Simulation summary

## α-Al2O3 (R-3c), complex of a C atom occupying an O lattice site and a F atom occupying an O lattice site, charge 0, spin 1/2, about C1 symmetry, nucleus: Al with 4 O at 1.79 to 1.98 Å and 1 C at 1.93 Å, 1.93 Å from the atom with the most spin
r2SCAN on HSE06 geometries results
²⁷Al nuclear quadrupole coupling constant (NQCC): -13.9 MHz
spin density integrated over the atom's Voronoi cell: 0.017 electrons

## wurtzite AlN, complex of a Ge atom occupying an Al lattice site and a Zr atom occupying an Al lattice site, charge +1, spin 1/2, about Cs symmetry, nucleus: Al with 4 N at 1.87 to 1.93 Å, 3.0 Å from the atom with the most spin
PBEsol on HSE06 geometries results
remark: this charge is never the stable one
²⁷Al nuclear quadrupole coupling constant (NQCC): -3.50 MHz
spin density integrated over the atom's Voronoi cell: 0.012 electrons